Calculated properties

We ran HSE06 + SOC on electrons in GaAlTe3 (space group Cc) and found that its Seebeck coefficient at 900 K and a carrier concentration of 1e+18 cm⁻³ is -550 μV K⁻¹, its Seebeck coefficient at 900 K and a carrier concentration of 1e+19 cm⁻³ is -355 μV K⁻¹, its Seebeck coefficient at 900 K and a carrier concentration of 1e+20 cm⁻³ is -180 μV K⁻¹ and its Seebeck coefficient at 900 K and a carrier concentration of 1e+21 cm⁻³ is -86 μV K⁻¹.

We ran r²SCAN on LiSi2N3 (space group Cmc2_1) and found that its Kurtz–Perry effective second-harmonic generation coefficient d_KP is 0.97 pm/V, its largest second-harmonic generation d coefficient for all-parallel polarisations is 1.52 pm/V and its Miller's rule coefficient Δ is 0.035 pm/V.